Simulation summary

1. NiSi (space group Pnma), C trapped at a vacancy of Ni, C next to 4 Si and 1 Ni, including the vacancy's formation, C taken from CH4 with release of H2, removed Ni referred to the pure element: PBEsol on rescaled r2SCAN geometries (remark: not checked against measurements) solution energy (without zero-point energy) 4.82 eV, solution energy (with zero-point energy from r2SCAN) 4.28 eV
2. interstitial Sn in amorphous Hf41Si11N48, starting positions at the largest voids, after relaxation, mean over sites: PBEsol on r2SCAN geometries (remark: the same calculation in r2SCAN missed its lab check; a learned potential made the glass; other atoms move most in some hops; single hops understate the barrier to diffusion) barrier of the easiest single hop 1.22 eV, solution energy at the easiest hop's saddle (against bulk Sn) 2.39 eV
3. O2Zr (space group P4_2/nmc), tetragonal phase, tensile loading in the [100] direction, all other stress components relaxed: DFT (r2SCAN) (remark: past the first instability in r2SCAN) true tensile stress (at 2.5% tensile strain) 5.59 GPa, true tensile stress (at 5% tensile strain) 10.4 GPa, true tensile stress (at 7.5% tensile strain) 14.5 GPa, true tensile stress (at 10% tensile strain) 17.9 GPa, true tensile stress (at 12.5% tensile strain) 20.1 GPa, true tensile stress (at 15% tensile strain) 21.3 GPa
4. non-crystalline In–Ga–Zn oxide with [In]:[Ga]:[Zn] = 4:1:1, O atom (bonded to 2 In, 1 Ga and 1 Zn; 3.92 Å from the defect) at interstitial H (charge +1; as a hydroxyl; nearest metals Ga at 2.7 Å, In at 2.7 Å, In at 2.8 Å, In at 2.9 Å and In at 3.0 Å): HSE06 on r2SCAN geometries (remark: such values missed their lab check; a learned potential made the glass; includes a lasting rearrangement of the glass) quadrupole coupling C_Q of ¹⁷O 3.12 MHz
5. gas-phase conversion of Sn(CH3)I3 to SnI4 via protonolysis by HI with release of CH4: transition-state theory with Eckart tunneling on r2SCAN-D4//ωB97X-D3(BJ) (remark: the same calculation in ωB97M-V missed its lab check on rates) log10 of the rate constant in cm³ molecule⁻¹ s⁻¹ (100 °C, high-pressure limit) -31.4, log10 of the rate constant in cm³ molecule⁻¹ s⁻¹ (200 °C, high-pressure limit) -27.8, log10 of the rate constant in cm³ molecule⁻¹ s⁻¹ (300 °C, high-pressure limit) -25.4, log10 of the rate constant in cm³ molecule⁻¹ s⁻¹ (400 °C, high-pressure limit) -23.6
6. bare amorphous Al2O3, C atom (bonded to 3 H and C; one of 2 alike) of intact adsorbed ZnEt2, coverage 0.90 per nm²: r2SCAN on r2SCAN+rVV10 geometries (remark: one small patch, and a learned potential made the glass; at best metastable, as a reacted form is lower; a bond of the surface opens) Bader charge of C (ground state) 0.01 e, Bader charge of C (with the core hole, counting its charge) -1.08 e, adsorbate's gain of Bader electrons with the core hole (which overstates the charge transfer) 0.10, range of the initial-state C 1s shifts over the like atoms (highest less lowest) 0.23 eV
7. wurtzite AlN (space group P63mc), Ga on Al's site next to Hf on Al's site, charge +1: DFT (r2SCAN) Bader charge of N (one atom 4.3 Å from the defect's centre) -2.40 e, Bader charge of Al (mean over 4 atoms 4.5 Å from the defect's centre) 2.42 e
8. TiN(111), with a full layer of NH in the places of the next N, band of the antisymmetric Ti-N stretch of NH bonded to three Ti (mixed with the Ti-N stretch of NH bonded to three Ti; 19 modes per cell), 0.9 nm² cell: DFT (PBEsol) (remark: not checked against measurements; an idealized termination; less sure, as it couples to atoms that were held) infrared intensity (per cell, field normal to the surface) 0.0 km/mol
9. monoclinic HfO2 with a fluorinated (001) face carrying bridging fluorine at an areal density of 7.6 nm⁻², C atom (bonded to H and 3 F) of intact adsorbed CHF3, coverage 0.95 × 10¹⁴ cm⁻²: r2SCAN ΔSCF on r2SCAN+rVV10 geometries (remark: its lab check passed, but had no case like this; one of several forms of this termination; the surface is metastable, as it has a lower form; less sure, as electrons probably drifted into a level that the hole pulls down) core-level C 1s binding energy (from the vacuum level of the adsorbate-free surface, calibrated to one measured line) 298.23 eV
10. Si–Ge bond cleavage in Si(GeH3)3-GeH3 (SiGe cluster model) by HF2⁻ and NH4⁺ in aqueous solution, microsolvated by 3 additional H2O, c(preassociated etchant) = 1 mol/L, competing associative path, not the lowest path found: r2SCAN-D4/SMD//B3LYP-D4 (remark: this method missed its lab check; ωB97M-V's barriers for Ge and SiGe are far above those from measured etch rates) Gibbs energy barrier at 25 °C (largest rise from the reactants or any minimum reached first) 116.0 kJ/mol
11. BN, N recoil, hexagonal BN structure, bonded to 3 B, 192-atom cell at 0 K, at r2SCAN+rVV10's lattice, kicked about 3° off [0001], 88° from pointing at a bonded neighbour, on a line that passes 0.2 Å from the B atom 3.2 Å ahead, one trajectory after a recoil of 32.6 eV: r2SCAN molecular dynamics time of the highest potential energy 13.1 fs, distance of the struck atom from its site (at the highest potential energy) 2.27 Å, closest B-B approach in the cell 1.97 Å, closest B-N approach in the cell 1.01 Å, closest N-N approach in the cell 1.52 Å
12. (101) surface of α-cristobalite SiO2 with 4.9 Q³ silanols per nm², reaction O-SiH3* + MeOH → O-SiH2(OMe)* + H2 (co-reactant's ligand exchange; following O-H* + SiH3(NiPr2) → O-SiH3* + HNiPr2; the grafted Si is bonded to one O of the surface), 1.63 nm² surface cell: RPBE//r2SCAN+rVV10 (remark: r2SCAN+rVV10 missed its lab check on barriers; a higher saddle may lie on the way) activation barrier (from the adsorbed state) 1.51 eV, transition-state energy (relative to the separated reactants) 1.25 eV, reverse barrier (from the adsorbed products) 2.11 eV
13. missing O atom with H added, near the boundary of amorphous Al2O3 on amorphous SiO2, 1.7 Å into the a-SiO2 from interface 1: HISS (remark: one site in one model; not checked against measurements) binding energy (positive if bound) relative to a free H atom (charge +1 before and after) 4.25 eV, binding energy (positive if bound) relative to a free H atom (charge 0 before and after) 0.44 eV, binding energy (positive if bound) relative to a free H atom (Fermi level at mid-gap of amorphous Al2O3) 3.83 eV, binding energy (positive if bound) relative to a free H atom (Fermi level at the CBM of amorphous Al2O3) 2.46 eV
14. non-crystalline In–Ga–Zn oxide with [In]:[Ga]:[Zn] = 1:4:1, O atom (bonded to 1 In and 2 Ga; 2.84 Å from the defect) at interstitial H (charge -1; as a hydroxyl; nearest metals Ga at 2.4 Å, Ga at 2.7 Å, In at 2.8 Å, In at 3.0 Å and Ga at 3.1 Å): LAK on r2SCAN geometries (remark: such values missed their lab check; a learned potential made the glass; metals trap two of the electrons, and in HSE06 such forms are almost never as stable as charge +1) quadrupole coupling C_Q of ¹⁷O 3.88 MHz
15. amorphous InGaZnO4 (cooled at 270 K/ps), O atom (bonded to 3 In and 1 Ga; 3.69 Å from the defect) at an O vacancy with one H 4.0 Å away (charge +1; as H on metal; the missing O was bonded to 1 In and 2 Zn; the metals nearest to the vacant site are Zn at 1.8 Å, In at 2.2 Å, Zn at 2.3 Å, In at 2.8 Å and Ga at 3.1 Å): DFT (r2SCAN) (remark: such values missed their lab check; a learned potential made the glass; includes a lasting rearrangement of the glass) quadrupole coupling C_Q of ¹⁷O 2.15 MHz, field-gradient asymmetry η 0.51
16. the aqueous cleavage of the Si-N bond of Si(OH)3-NHSiH3 (a cluster model of silicon nitride) by OH⁻, 1 further explicit water, etchant at 1 mol/L, associative path: PBE0-D3(BJ)/SMD//B3LYP-D4 (remark: this method missed its lab check; with so few waters the barrier may be far off; ωB97M-V's Si-N barriers are far below those from measured etch rates) Gibbs energy barrier at 25 °C (largest rise from the reactants or any minimum reached first) 54.6 kJ/mol, log10 of the Eyring rate per bond in s⁻¹ (25 °C, 1 mol/L of etchant) 3.2
17. monoclinic Ga2O3, Vac_{O}–Vac_{O} center, charge +1, spin 1/2, on the O site with 3 Ga at a mean 1.91 Å and the O site with 3 Ga at a mean 1.87 Å, about C1 symmetry, nucleus: Ga with 2 O at 1.90 to 1.92 Å and 1 Ga at 2.56 Å, with the most spin: hybrid DFT (HSE06) (remark: this charge is never the stable one; the isotropic part lacks core polarization) principal ⁶⁹Ga hyperfine value (smallest in size) 240 MHz, principal ⁶⁹Ga hyperfine value (middle in size) 251 MHz, principal ⁶⁹Ga hyperfine value (largest in size) 447 MHz
18. Si(100)-(2×1):H,NH2 (one of each per dimer, NH2 at the same end of every dimer in a row), band of the Hf-N stretch of N bonded to two C and Hf (mixed with the rock of CH3 bonded to C; rock of CH3 bonded to N; the higher in wavenumber of 2 such; 2 modes per cell) at the reacting site after the step N-H* + Hf(NEtMe)4 → N-Hf(NEtMe)3* + HNEtMe, 1.2 nm² supercell: r2SCAN+rVV10 (remark: the product may have lower forms) mean length of the stretching bonds 2.065 Å, Cartesian force constant between the bond's two atoms (along the bond) 14.8 eV/Å², share of the named motion in the band 28 %
19. O/Ir(111) with 3.9 O atoms nm⁻² adsorbed on the originally clean surface, surface unit cell of 0.76 nm²: r2SCAN+rVV10 (remark: from a provisional projection) mean ICOHP of the intact back bonds to Ir before the modification (surface Ir bonded to 1 O of the added atoms) -1.53 eV, mean ICOHP of the intact back bonds to Ir after the modification (surface Ir bonded to 1 O of the added atoms) -1.38 eV
20. gas-phase abstraction step [Ru(cymene)(tmm)] + CH3 → [Ru(cyclo[C(CH(CH3)2)CHCHC(CH2)CHCH])(tmm)] + CH4, cymene: p-cymene, tmm: trimethylenemethane: transition-state theory with Eckart tunneling on ωB97M-V//ωB97X-D3(BJ) (remark: not checked against measurements) log10 of the rate constant in cm³ molecule⁻¹ s⁻¹ (100 °C, high-pressure limit) -19.6, log10 of the rate constant in cm³ molecule⁻¹ s⁻¹ (200 °C, high-pressure limit) -18.5, log10 of the rate constant in cm³ molecule⁻¹ s⁻¹ (300 °C, high-pressure limit) -17.7, log10 of the rate constant in cm³ molecule⁻¹ s⁻¹ (400 °C, high-pressure limit) -17.1
21. vacancy-compensated Ba-doped Hf0.5Zr0.5O2 in the antipolar Pbca structure, 3.12% Ba on cation sites, 1.56% V_O on O sites, coherent with the (001) plane of the polar phase at -1% biaxial strain, in its own most stable orientation, one SQS supercell (Zr16Hf15BaO63): DFT (PBEsol) (remark: not checked against measurements) energy relative to the polar Pca21 film -18.9 meV per formula unit
22. diffusion of the pair of substitutional Mn and a vacancy on Rh sites along the Σ3 (111)[1-10] symmetric tilt grain boundary in CsCl-type RhAl: RPBE (remark: not checked against measurements) segregation energy from the same defect in bulk RhAl (negative if bound) -0.26 eV
23. zinc-blende AsGa (space group F-43m), Te_{As}–Vac_{As} center, net spin moment: 0 μB for charge +2, 1 μB for charge +1: DD-r2SCAN + one-dimensional multiphonon theory with HSE06 coupling (remark: one charge is never the lowest (negative U); one vibration describes it poorly; from an extrapolated curve; other routes probably dominate; such values missed their lab check badly, and real capture can be far faster) direct multiphonon capture cross-section at 300 K (electron capture at charge +2) 4.1e-15 cm²
24. cubic O3Y2 (space group Ia-3), Zn_{Y} center, charge -2, spin 1/2, on the Y site with 6 O at a mean 2.28 Å, about C1 symmetry, nucleus: Y with 6 O at 2.25 to 2.35 Å, 3.17 Å from the atom with the most spin: PBEsol on HSE06 geometries (remark: this charge is never the stable one) net spin on the atom (in its Voronoi cell) 0.073 electrons
25. gaseous Sn(OH)(acac), name: (acetylacetonato)(hydroxo)tin: binary-encounter-Bethe (BEB) theory on G0W0 levels//ωB97X-D3(BJ) (remark: not checked against measurements) electron energy at the peak of the ionization cross section 78 eV
26. polar orthorhombic (Pca21) ZrO2 with Y on 6.25% of the cation sites and V on 6.25% of the cation sites, stress-free, one quasi-random Zr28Y2V2O64 cell, uniform polarization reversal with the polar and spacer layers swapping roles: HSE06 on r2SCAN+rVV10 geometries (remark: not checked against measurements; the path passes a structure below both polar states) switching barrier 10.9 meV per formula unit
27. S on Si's site near the interface of pseudomorphic Si0.75Ge0.25 on Si(001), 2.1-Å depth into Si0.75Ge0.25 relative to interface 1, bonded to 4 Si atoms: hybrid DFT (HSE06) (remark: one site in one model) net spin moment (charge state 0) 0.00 μB, length of the S atom's shortest bond, to Si (charge state 0) 2.406 Å, intrinsic atomic orbital (IAO) charge of the S atom (charge state 0) -0.18 e
28. a-InGaO (In:Ga = 1:2), Ga atom (bonded to 5 O; 3.50 Å from the defect) at an O vacancy (charge +2; the missing O was bonded to 3 Ga; nearest metals Ga at 1.9 Å, Ga at 2.2 Å, Ga at 2.6 Å, In at 2.8 Å and Ga at 3.1 Å): LAK on r2SCAN geometries (remark: such values missed their lab check; a learned potential made the glass; includes a lasting rearrangement of the glass) quadrupole coupling C_Q of ⁷¹Ga 16.6 MHz
29. gas-phase conversion of Ga(C2H5)3 to Ga(C2H5)2(PH2) via protonolysis by PH3 with release of C2H6: ωB97X-D3(BJ) activation entropy at 298 K and 1 bar (from separated reactants, singlet path) -159.2 J/(mol K), zero-point contribution to the activation enthalpy (from separated reactants, singlet path) 4.4 kJ/mol
30. β-Si3N4(0001) with 6.0 NH2 and 6.0 NH per nm², reaction N-H* + AlMeCl2 → N-AlCl2* + CH4 (first ligand exchange), 1.50 nm² cell: r2SCAN+rVV10 (remark: this method missed its lab check on barriers) activation barrier (from the adsorbed state) 1.57 eV, transition-state energy (relative to the separated reactants) -0.53 eV, reverse barrier (from the adsorbed products) 0.99 eV
31. N vacancy near the interface of Si3N4 on polar Al0.25Ga0.75N surfaces, 5.8 Å into the Al0.25Ga0.75N from interface 2, the N face, (000-1), of Al0.25Ga0.75N against Si3N4, total charge +2, reaction: H in the N vacancy → the vacancy + H on a nearby anion: r2SCAN + harmonic transition-state theory (remark: one path at one site in one model; the products have a lower arrangement; only H's modes are counted; no tunnelling; not checked against measurements) kinetic isotope effect on the reverse rate, hydrogen over deuterium (at 125 °C) 4.0, kinetic isotope effect on the reverse rate, hydrogen over deuterium (at 400 °C) 2.4
32. non-crystalline In–Ga–Zn oxide with [In]:[Ga]:[Zn] = 2:1:2, O atom (bonded to 1 In and 3 Zn; 3.51 Å from the defect) at an O vacancy holding one H (charge +1; as H on metal; the missing O was bonded to 1 In, 1 Ga and 1 Zn; nearest metals Ga at 1.9 Å, Zn at 2.2 Å, Zn at 2.7 Å, In at 3.0 Å and Ga at 3.7 Å): DFT (r2SCAN) (remark: such values missed their lab check; a learned potential made the glass) quadrupole coupling C_Q of ¹⁷O -2.23 MHz, field-gradient asymmetry η 0.23